DFT results

At the r2SCAN+rVV10 level, Nd(HSeO3)(SeO3)·2H2O (P2_12_12_1) shows an O 2p orbital occupancy per atom of 4.9 and an occupied O 2p band centre relative to the VBM of -2.48 eV.
At the r2SCAN meta-GGA level, Sc4Ti2In3N3 (C2/c) shows a mean Bader charge on scandium atoms of 1.57 e, a mean Bader charge on titanium atoms of 1.41 e, a mean Bader charge on indium atoms of -1.03 e and a mean Bader charge on nitrogen atoms of -2.00 e.